DFT results

Q: What does r2SCAN on r2SCAN+rVV10 geometries give for intact adsorbed SiMe3(OMe) on OH-terminated amorphous HfO₂ (6.7 OH nm⁻²) (surface coverage 0.84 nm⁻²) (remark: one small patch, and a learned potential made the glass)?
A: The shift of the vacuum level by the adsorbate (relative to the adsorbate-free surface) is -0.37 eV.

Q: What does HSE06 hybrid DFT give for Mg,O-codoped wurtzite AlN with 4.17% of the cation sites occupied by Mg and 4.17% of the anion sites by O (0 GPa, Al₄₆Mg₂N₄₆O₂ quasirandom supercell, single configuration) (remark: this method missed its lab check)?
A: The calculated band gap (counting any defect levels) is 5.32 eV.

Task: estimate the HSE06 hybrid DFT result for Hf substituting for Ge in α-quartz GeO₂ (most stable geometry for each charge state) (remark: not checked against measurements).
Answer: change in formation energy at a hydrostatic volume change of -1.5% (charge 0) 70 meV, change in formation energy at a hydrostatic volume change of +1.5% (charge 0) -72 meV, change in formation energy at -2% biaxial strain in the (001) plane (charge 0) 135 meV, change in formation energy at +2% biaxial strain in the (001) plane (charge 0) -146 meV, change in formation energy at -1% strain under uniaxial stress along [100] in the most favourable orientation (charge 0) -7 meV and change in formation energy at +1% strain under uniaxial stress along [100] in the most favourable orientation (charge 0) -45 meV

Q: What does r2SCAN meta-GGA give for an In atom (bonded to 6 O at 2.09 to 2.24 Å) in amorphous InGaZnO₄ with a low mass density of 5.24 g cm⁻³ (quenched, defect-free, sample ID 6) (remark: such values missed their lab check, which had only other elements; a learned potential made the glass)?
A: The quadrupole coupling C_Q of ¹¹⁵In is 145 MHz and the field-gradient asymmetry η is 0.39.

Q: What does r2SCAN+rVV10 with HSE06 band edges give for Ga substituting for Bi in rhombohedral Bi₂Te₃ (remark: a charge may not be stable; spin-orbit coupling matters here, and is left out; this method missed its lab check)?
A: The transition level above valence band (0/-2) is 0.68 eV and the transition level below conduction band (0/-2) is 0.16 eV.

Task: estimate the RPBE//rev-vdW-DF2 result for *CH₃CH(CH₃)CH₃ → *CH₃CH(CH₂)CH₃ + *H on Al₃Ti(110) (Al-terminated).
Answer: energy of the transition state relative to the gas-phase reactant 2.04 eV

Q: What does r2SCAN ΔSCF give for the nearest metal to an H on metal at an O vacancy holding one H (charge +1) in amorphous In-Ga oxide (In:Ga = 1:5) (remark: not checked against measurements; a learned potential made the glass; some sites include a lasting rearrangement of the glass)?
A: The scatter (1σ) of the core-level Ga 2p binding-energy shift (over 6 sites where that is Ga) is 0.29 eV.

Task: estimate the PBEsol on r2SCAN geometries result for an Cu atom inserted into amorphous WN (largest interstitial voids as initial sites, relaxed, arithmetic mean over sites) (remark: not checked against measurements; a learned potential made the glass).
Answer: solution energy (against bulk Cu) 0.65 eV

Q: What does ωB97M-V/SMD//B3LYP-D4 give for OH⁻-induced splitting of Si(OH)₃-OSi(OH)F₂ (SiO₂ model cluster) at its Si–O bond under aqueous conditions (3 additional explicit H₂O, etchant at 1 mol L⁻¹, associative reaction path) (remark: this method missed its lab check)?
A: The electronic energy of the reactant complex relative to the separated reactants is -138.0 kJ/mol, the electronic energy of the first transition state relative to the separated reactants (Si-O forms and 2 H transfers) is -68.6 kJ/mol, the electronic energy of the intermediate relative to the separated reactants (adduct) is -113.8 kJ/mol, the electronic energy of the second transition state relative to the separated reactants (Si-O breaks) is -89.5 kJ/mol and the electronic energy of the product complex relative to the separated reactants is -124.2 kJ/mol.

Q: What does optB88-vdW//rev-vdW-DF2 give for MoOCl4 adsorbed on Mo(110) precovered with 5.3 NH per nm² (1.12 nm² cell) (remark: the same calculation in rev-vdW-DF2 missed its lab check on clean surfaces; the layer rearranges into a higher form than its reference, and a lower one may exist; a pose with a barely broken bond is lower; an adsorbed state may be short-lived; it may split as it lands)?
A: The adsorption energy (negative if bound) is -5.62 eV and the change in adsorption energy from the clean surface (positive if weaker) is 0.37 eV.

Task: estimate the PBEsol on r2SCAN+rVV10 geometries result for perovskite SrTiO3 with 4 Ca for Sr in 8 formula units (one quasi-random cell, (110) film clamped to the lattice of SrRuO3, space group P1, pseudocubic axes a ≤ b) (remark: not checked against measurements; functionals give different space groups; for one orientation of the dopants).
Answer: mean Born effective charge of Sr along a 2.52 e, mean Born effective charge of Sr along b 2.65 e, mean Born effective charge of Sr along c 2.49 e, mean Born effective charge of Ca along a 2.51 e, mean Born effective charge of Ca along b 2.49 e and mean Born effective charge of Ca along c 2.58 e

Task: estimate the harmonic transition-state theory on rev-vdW-DF2 result for CH₃C(C)CH(ads) → CH₃CC(ads) + CH(ads) on mixed-terminated (Al/Sc) Al₃Sc(111) (remark: this method missed its lab check on barriers).
Answer: log10 of the forward rate constant in s⁻¹ (200 °C) 0.0, log10 of the forward rate constant in s⁻¹ (300 °C) 2.4, log10 of the forward rate constant in s⁻¹ (400 °C) 4.0 and log10 of the backward rate constant in s⁻¹ (300 °C, per site at unit coverages) 7.8

Task: estimate the ωB97M-V//ωB97X-D3(BJ) result for gaseous SnCl2(StBu) (name: (tert-butanethiolato)dichlorotin) (remark: not checked against measurements).
Answer: adiabatic electron affinity 3.58 eV

Task: estimate the HSE06//r2SCAN+rVV10 result for restructured clean β-Ga₂O₃(010) after a surface hydrogen uptake of 20.4 atoms nm⁻² (1.37 nm^2 surface supercell) (remark: a rebuilt layer, which a real surface needn't reach).
Answer: shift of the vacuum level from the unmodified surface (against the potential deep in the slab) -1.38 eV

Task: estimate the r2SCAN+rVV10 result for polar orthorhombic HfO₂ (Pca21) with clustered Ce dopants on 12.5% of the cation sites (at zero stress, Hf₂₈Ce₄O₆₄ supercell without domain walls, tensor axes: 1 long axis, 3 along P (P = 0 in fluorite)).
Answer: clamped-ion piezoelectric constant e33 0.62 C/m², internal-strain part of the piezoelectric constant e33 -2.19 C/m² and clamped-ion elastic constant C33 438 GPa

Q: What does RPBE give for a N adatom on Ta(110) (remark: not checked against measurements)?
A: The adsorption energy from the free atom (negative if bound) is -7.791 eV.